HgSnAs2 (No. 8) by MS-B86bl (remark: doubtful: it includes the strain energy of another functional's geometry) → formation energy from the elements 0.00 eV per atom
Li4UO5 (No. 87) by LDA (remark: doubtful: it includes the strain energy of another functional's geometry) → formation energy from the elements -2.84 eV per atom [lab value: formation enthalpy = -2639.4 kJ/mol (298.15 K, solution calorimetry)]
NbW4Cr5 (No. 123) by r2SCAN (remark: doubtful: the cells may be in different spin or electronic states, so their differences needn't come from the stated change) → formation energy from the elements 0.14 eV per atom
Y2C3N6 (No. 12) by PET-OMat-S (machine-learned potential) → formation energy from the elements -0.90 eV per atom
Zr5VC6 (No. 12) by LAK → volume per atom 12.6 Å^3/atom
Sn3ZnS4 (No. 166) by r²SCAN+SOC (remark: doubtful: it includes the strain energy of another functional's geometry) → formation energy from the elements -0.42 eV per atom
Ca2RhO4 (No. 139) by PBEsol → calculated band gap 0.00 eV
MnRu3Ga4 (No. 123) by PBEsol (remark: without LO-TO splitting) → highest optical phonon frequency at Γ 244 cm⁻¹